Computed values

According to DFT-HSE06, a substitutional sulfur impurity at the oxygen site (site 1 of 3) in monoclinic double perovskite MgLa<sub>2</sub>HfO<sub>6</sub> (site fraction 1/24) has a unit cell dimension a of 5.706 Å, a lattice parameter b of 5.865 Å, a unit-cell edge length c of 9.902 Å, a doped-site bond distance d<sub>avg</sub>, averaged over the 2 nearest neighbours of 2.360 Å and a change in cell volume per atom of 3.069 %.
According to DFT-r2SCAN, a substitutional oxygen impurity at the nitrogen site (site 2 of 4) in monoclinic Ga<sub>7</sub>N<sub>4</sub>P<sub>3</sub> in Cm, monoclinic (site fraction 1/12) has a unit cell dimension a of 6.054 Å, a lattice parameter b of 3.494 Å, a unit-cell edge length c of 20.07 Å, a doped-site bond distance d<sub>avg</sub>, averaged over the 4 nearest neighbours of 2.146 Å and a change in cell volume per atom of 1.291 %.
At the DFT-r2SCAN level, rhombohedral Zn<sub>7</sub>S<sub>3</sub>Se<sub>4</sub> in R3m, rhombohedral shows a unit cell dimension a of 3.922 Å and a unit-cell edge length c of 67.29 Å.
At the DFT-r2SCAN level, Zr substituting for Y in YZnNiGe2 in I-4m2 (1 in 5) shows a unit cell dimension a of 3.983 Å, a unit-cell edge length c of 10.39 Å, a doped-site bond distance d<sub>avg</sub>, averaged over the 16 nearest neighbours of 3.161 Å and a change in cell volume per atom of -1.620 %.
In experiments on MoSe2 (P63/mmc), a = 3.29, c = 12.89 Å (2H). According to r2SCAN+rVV10, 2H-MoSe2 in P63/mmc has a unit cell dimension a of 3.305 Å and a unit-cell edge length c of 13.10 Å.
At the DFT-r2SCAN level, Ta substituting for Cu in θ-Al2Cu in I4/mcm (6.25% Ta) shows a unit cell dimension a of 6.061 Å, a unit-cell edge length c of 4.805 Å, a doped-site bond distance d<sub>avg</sub>, averaged over the 10 nearest neighbours of 2.642 Å and a change in cell volume per atom of 2.185 %.
At the DFT-PBEsol level, a substitutional ruthenium impurity at the cobalt site (next to 8 Co and 4 Cu) in orthorhombic Co<sub>5</sub>NiCu<sub>2</sub> in Pmm2, orthorhombic (site fraction 1/20) shows a unit cell dimension a of 2.486 Å, a lattice parameter b of 8.097 Å, a unit-cell edge length c of 4.271 Å, a doped-site bond distance d<sub>avg</sub>, averaged over the 12 nearest neighbours of 2.499 Å and a change in cell volume per atom of 1.204 %.
Experimentally, Ag3Sn (Pmmn) has a density of 9.83 g/cm³ (aged filings). At the DFT-r2SCAN level, tetragonal Ag<sub>3</sub>Sn in I4/mmm, tetragonal shows a unit cell dimension a of 4.238 Å, a unit-cell edge length c of 8.404 Å, a ρ of 9.731 g/cm³, a mean distance to the closest neighbouring atom of 2.984 Å and a minimum nearest-neighbour distance of 2.984 Å.
According to DFT-r2SCAN, a substitutional silicon impurity at the carbon site in tetragonal Hf<sub>3</sub>Zr<sub>2</sub>CN<sub>4</sub> in I4mm, tetragonal (site fraction 1/5) has a unit cell dimension a of 3.256 Å, a unit-cell edge length c of 23.06 Å, a doped-site bond distance d<sub>avg</sub>, averaged over the 6 nearest neighbours of 2.442 Å and a change in cell volume per atom of 2.037 %.
At the DFT-PBEsol level, a substitutional aluminum impurity at the germanium site (next to 4 S, 1 Se and 1 Te) in monoclinic Ge<sub>6</sub>S<sub>3</sub>Se<sub>2</sub>Te in Cm, monoclinic (Al doping level: 5.56%) shows a unit cell dimension a of 12.70 Å, a lattice parameter b of 3.869 Å, a unit-cell edge length c of 11.22 Å, a doped-site bond distance d<sub>avg</sub>, averaged over the 6 nearest neighbours of 2.579 Å and a change in cell volume per atom of -1.196 %.
At the DFT-HSE06 level, Ag2UF8 in I4/mmm shows a unit cell dimension a of 5.943 Å, a unit-cell edge length c of 10.80 Å, a ρ of 5.274 g/cm³, a mean distance to the closest neighbouring atom of 2.196 Å and an average distance d<sub>avg</sub> from Ag to the 8 nearest atoms of 2.594 Å.
At the DFT-r2SCAN level, cubic LaPtCu<sub>4</sub> in F-43m, cubic shows a unit cell dimension a of 7.159 Å.
At the DFT-r2SCAN level, tetragonal Sc<sub>5</sub>IrPt<sub>4</sub> in P4/mmm, tetragonal shows a unit cell dimension a of 3.294 Å and a unit-cell edge length c of 16.10 Å.
According to DFT-r2SCAN, a substitutional zirconium impurity at the magnesium site in rhombohedral MgCN<sub>2</sub> in R-3m, rhombohedral (site fraction 1/16) has a unit cell dimension a of 3.262 Å, a unit-cell edge length c of 14.23 Å, a doped-site bond distance d<sub>avg</sub>, averaged over the 6 nearest neighbours of 2.289 Å and a change in cell volume per atom of 1.185 %.
According to DFT-r2SCAN, Sr2RuGa3 in P63/mmc has a unit cell dimension a of 5.837 Å and a unit-cell edge length c of 8.782 Å.
At the DFT-r2SCAN level, a substitutional germanium impurity at the silicon site in hexagonal Y<sub>2</sub>PtSi<sub>3</sub> in P6/mmm, hexagonal (site fraction 1/12) shows a unit cell dimension a of 8.120 Å, a unit-cell edge length c of 4.114 Å, a doped-site bond distance d<sub>avg</sub>, averaged over the 3 nearest neighbours of 2.388 Å and a change in cell volume per atom of 0.498 %.
According to DFT-PBEsol, a substitutional nitrogen impurity at the sulfur site in monoclinic Cu<sub>2</sub>SnSSe<sub>2</sub> in Cm, monoclinic (site fraction 1/6) has a unit cell dimension a of 6.690 Å, a lattice parameter b of 11.72 Å, a unit-cell edge length c of 6.442 Å, a doped-site bond distance d<sub>avg</sub>, averaged over the 2 nearest neighbours of 1.956 Å and a change in cell volume per atom of -2.856 %.
At the DFT-r2SCAN level, monoclinic CaMg<sub>3</sub>Zn in P2<sub>1</sub>/m, monoclinic shows a unit cell dimension a of 7.300 Å, a lattice parameter b of 4.267 Å, a unit-cell edge length c of 8.159 Å, a ρ of 2.422 g/cm³, a mean distance to the closest neighbouring atom of 2.843 Å and an angle between the a and c axes of the conventional cell of 105.8 °.
According to DFT-r2SCAN, cubic TaRhNi<sub>4</sub> in F-43m, cubic has a unit cell dimension a of 6.587 Å, a ρ of 12.05 g/cm³, a mean distance to the closest neighbouring atom of 2.455 Å and an average distance d<sub>avg</sub> from Ni to the 6 nearest atoms of 2.329 Å.
At the rVV10 level, a substitutional indium impurity at the tin site (site 1 of 3) in monoclinic Sn<sub>5</sub>Te<sub>6</sub> in C2/m, monoclinic (site fraction 1/15) shows a unit cell dimension a of 7.688 Å, a lattice parameter b of 4.445 Å, a unit-cell edge length c of 21.87 Å, a doped-site bond distance d<sub>avg</sub>, averaged over the 6 nearest neighbours of 3.103 Å and a change in cell volume per atom of -0.092 %.
At the r2SCAN+D3(BJ) level, Bi substituting for S (site 7 of 8) in NbW3S8 in Pm (1 in 32) shows a unit cell dimension a of 6.469 Å, a lattice parameter b of 3.217 Å, a unit-cell edge length c of 11.15 Å, a doped-site bond distance d<sub>avg</sub>, averaged over the 3 nearest neighbours of 2.950 Å and a change in cell volume per atom of 1.704 %.
At the DFT-r2SCAN level, rhombohedral InAl<sub>2</sub>BP<sub>4</sub> in R3m, rhombohedral shows a unit cell dimension a of 3.788 Å and a unit-cell edge length c of 37.85 Å.
At the DFT-HSE06 level, a substitutional indium impurity at the strontium site (6-fold site) in tetragonal Sr<sub>3</sub>SiO<sub>5</sub> in P4/ncc, tetragonal (site fraction 1/12) shows a unit cell dimension a of 7.033 Å, a unit-cell edge length c of 10.71 Å, a doped-site bond distance d<sub>avg</sub>, averaged over the 6 nearest neighbours of 2.595 Å and a change in cell volume per atom of -0.395 %.
At the DFT-r2SCAN level, hexagonal WNi<sub>7</sub> in P-6m2, hexagonal shows a unit cell dimension a of 5.007 Å and a unit-cell edge length c of 4.064 Å.